| Compound | Symmetry | System | Method | Result |
|---|---|---|---|---|
| BiCuSn3Te5 | P3m1 | - | r2SCANh | formation energy from the elements -0.22 eV atom⁻¹ |
| Ti9N8 | P-31m | - | r2SCAN | modulus of rigidity (G) 169 GPa; elastic modulus (E) 418 GPa |
| HgGa2Si6Se2 | P-3m1 | - | r2SCAN+rVV10 | bulk modulus 43 GPa |
| AlGaSiO4 | Pna21, no. 33 | - | r2SCAN | average volume per atom 14.4 A^3/atom |
| 2H-CuYO2 | P63/mmc, no. 194 | temperature: 300 | r2SCAN+U | lattice thermal conductivity along the c axis at 300 K (BTE, r2SCAN+U) 29.64 W/(m K) |
| MgScCrS4 | Imma | - | r2SCAN | total magnetic moment per atom 0.00 μB per atom |
| Al2Zr4C5 | P-3m1, no. 164 | - | r2SCAN | modulus of rigidity (G) 146 GPa; elastic modulus (E) 352 GPa |
| InMn3O6 | Ia-3, no. 206 | - | r2SCAN with the gap of HSE06, with independent particles | extinction coefficient κ of the film at a wavelength of 193 nm 1.12; refractive index n of the film at 193 nm 2.40 |